Simulation summary

Crystal & System & Method & Remark & Result \\
\hline
gaseous TiI & name: titanium monoiodide & ωB97X-D3(BJ) & - & Hirshfeld charge on the Ti atom 0.28 e; Hirshfeld charge on the I atom -0.28 e; Hirshfeld spin population on the Ti atom 2.94; Hirshfeld spin population on the I atom 0.07 \\
gaseous TiCl3(O2CH) & name: trichloro(formato)titanium & ωB97X-D3(BJ) & - & Hirshfeld charge on the Ti atom 0.48 e; least positive Hirshfeld charge on one Cl atom -0.13 e; most positive Hirshfeld charge on one Cl atom -0.11 e; Hirshfeld charge on the formato ligand -0.13 e \\
gaseous TiCp(NH2)⁻ & doublet, anion of: amido(cyclopentadienyl)titanium & ωB97X-D3(BJ) & a ground state's spin is unsure; more diffuse functions might bind the anion more; the ion is at best metastable & Hirshfeld charge on the Ti atom -0.19 e; Hirshfeld charge on the cyclopentadienyl ligand -0.44 e; Hirshfeld charge on the amido ligand -0.36 e; Hirshfeld spin population on the Ti atom 1.05; Hirshfeld spin population on the cyclopentadienyl ligand 0.01; Hirshfeld spin population on the amido ligand -0.05 \\
gaseous Ti(OMe)4(OH2) & name: aquatetramethoxotitanium & ωB97X-D3(BJ) & - & Hirshfeld charge on the Ti atom 0.61 e; least positive Hirshfeld charge on one methoxo ligand -0.21 e; most positive Hirshfeld charge on one methoxo ligand -0.15 e; Hirshfeld charge on the aqua ligand 0.13 e \\
gaseous TiH2F⁻ & triplet, anion of: fluorodihydridotitanium & ωB97X-D3(BJ) & - & Hirshfeld charge on the Ti atom -0.05 e; Hirshfeld charge on each H atom -0.29 e; Hirshfeld charge on the F atom -0.38 e; Hirshfeld spin population on the Ti atom 1.95; Hirshfeld spin population on each H atom 0.02; Hirshfeld spin population on the F atom 0.01 \\
gaseous Ti(OMe)4(OH2)⁻ & doublet, in loosely held pieces, anion of: aquatetramethoxotitanium & ωB97X-D3(BJ) & - & Hirshfeld charge on the Ti atom 0.49 e; Hirshfeld spin population on the Ti atom 0.89 \\
gaseous TiH2F2⁺ & doublet, rearranged, cation of: difluorodihydridotitanium & ωB97X-D3(BJ) & - & Hirshfeld charge on the Ti atom 1.11 e; Hirshfeld charge on each H atom 0.11 e; Hirshfeld charge on each F atom -0.17 e; Hirshfeld spin population on the Ti atom 0.97; Hirshfeld spin population on each H atom 0.02; Hirshfeld spin population on each F atom 0.00 \\
gaseous Ti(vinyl)Cl3⁺ & doublet, rearranged, cation of: trichloro(vinyl)titanium & ωB97X-D3(BJ) & - & Hirshfeld charge on the Ti atom 0.51 e; least positive Hirshfeld charge on one Cl atom -0.06 e; most positive Hirshfeld charge on one Cl atom 0.25 e; Hirshfeld spin population on the Ti atom 0.95; lowest Hirshfeld spin population on one Cl atom -0.01; highest Hirshfeld spin population on one Cl atom 0.02 \\